Simulation summary

## α-quartz SiO$_2$ [#154], $\mathrm{H_{i}}$-$\mathrm{F_{O}}$, charge -1, spin 1/2, about C1 symmetry, nucleus: Si with 3 O at 1.64 to 1.66 Å, 1 H at 1.82 Å and 1 Si at 2.58 Å, with the most spin
PBEsol on HSE06 geometries results
remark: this charge is never the stable one
spin-up minus spin-down electron count in the atom's Voronoi cell: 0.374 electrons

## B/Lu co-substituted wurtzite AlN with cation-site fractions of 16.7% B and 16.7% Lu, zero pressure, one Al$_{32}$B$_8$Lu$_8$N$_{48}$ SQS
DFT-HSE06 results
remark: the same calculation in r2SCAN+rVV10 missed its lab check
k$_t$^2: 8.6 %

## fcc Al, F diffusing interstitially, path: the lowest for long-range travel
DFT-PBEsol results
remark: this method missed its lab check
lowest eigenvalue of the saddle-point elastic dipole tensor relative to the orientation-averaged ground state (positive for lattice expansion): 0.8 eV
middle principal value of the elastic dipole difference between the transition state and the orientational average of the ground state, positive for expansion: 2.3 eV
highest principal value of the activation elastic dipole tensor (saddle point minus orientation-averaged ground state, positive for expansion): 2.6 eV

## isolated system of one neutral oxygen atom and one neutral thallium atom, state: lowest found, energy reference: free atoms
scalar-relativistic r²SCAN results
remark: not checked against measurements; lacks spin-orbit coupling, which matters here
V(r = 0.8 Å): 195.7 eV
V(r = 0.9 Å): 119.8 eV
V(r = 1 Å): 73.85 eV
V(r = 1.1 Å): 44.65 eV
V(r = 1.2 Å): 25.92 eV
V(r = 1.3 Å): 14.04 eV

## boron impurity at the Σ5 (310)[001] symmetric tilt boundary in fcc rhodium, interstitial impurity, 1.09 impurity atoms per nm²
LAK + Landauer transport results
remark: the same calculation in r2SCAN missed its lab check on pure metals' clean boundaries; may not be converged
solute-induced increase in specific grain boundary resistance: 0.008 fΩ m²
resistance-area product: 0.511 fΩ m²
average reflection probability R: 54.9 %
G/A (Landauer): 1.074 ×10¹⁵ S/m²

## a free-standing (100) film of 6 cation layers cut from polar orthorhombic (Pca21) HfO2, polar axis c, 1×2 cell, bare
r²SCAN+rVV10 results
remark: not checked against measurements; the k-mesh can miss a band edge
electron affinity from the bulk CBM, averaged over both surfaces: 3.04 eV

## the gas-phase dissociation TaCl5(OH2) → TaCl5 + H2O
PBE0-D3(BJ)//ωB97X-D3(BJ) results
remark: not checked against measurements
bond dissociation energy at 0 K: 0.68 eV

## amorphous InGaZnO_x (In/Ga/Zn molar ratio 1/2/1), Ga atom (bonded to 4 O; 3.21 Å from the defect) at interstitial H (charge -1; as H on metal; nearest metals Ga at 1.6 Å, Zn at 2.1 Å, Ga at 2.7 Å, Ga at 3.1 Å and Ga at 3.2 Å)
LAK on r²SCAN geometries results
remark: such values missed their lab check; a learned potential made the glass; usually not the lowest form at this charge; includes a lasting rearrangement of the glass
⁷¹Ga quadrupole coupling C_Q (eQV_zz/h): -8.1 MHz

## intrinsic stacking fault on (111) in a random diamond-cubic Si0.333Ge0.667 alloy, no segregation
HSE06 on r²SCAN geometries results
remark: the same calculation in r2SCAN missed its lab check
stacking fault energy: 59.4 mJ/m²

## wurtzite AlN co-doped with Ti on 2.08% of cation sites and C on 2.08% of anion sites, zero stress, one Al$_{47}$TiCN$_{47}$ special quasirandom structure (SQS), single-domain
DFT-HSE06 results
remark: not checked against measurements
piezoelectric tensor element e33: 1.56 C/m2
piezoelectric tensor element e31: -0.59 C/m2
piezoelectric tensor element e15: -0.30 C/m2
e$_{31}$,f: -1.06 C/m2

## the reaction Al(C2H5)I2* → AlI2* + C2H5* on Al-terminated γ-TiAl(110)
rev-vdW-DF2 results
remark: the saddle has no imaginary mode on a rigid slab
Al-C bond length in the transition state (breaking bond): 2.53 angstrom
net adsorbate charge at the transition state from Bader analysis: -1.37 e
zero-point energy correction to the forward activation energy: -0.01 eV

## the aqueous cleavage of the Ga-O bond of Ga(OH)2(H2O)-OSn(OH)3 (a cluster model of an oxide of In, Ga, Zn or Sn, such as IGZO or ITO) by H3PO4, 3 further explicit waters, etchant at 1 mol/L, a path on which the metal first binds the new group
LC-ωPBE-D3(BJ)/SMD//B3LYP-D4 results
remark: this method missed its lab check; the change with temperature is unreliable; rough, as its top isn't a saddle; the metal has fewer neighbors than in many solids, so may react far more easily than its film; the metal may hold too few waters; ωB97M-V's barriers on metals are below measured ones; forms with a further bridge, which can be much lower, were left out
log10(k$_{Eyring}$/s⁻¹) per bond at 80 °C with 1 mol/L etchant: 7.6
log10(k$_{Eyring}$/s⁻¹) per bond at 160 °C with 1 mol/L etchant: 8.7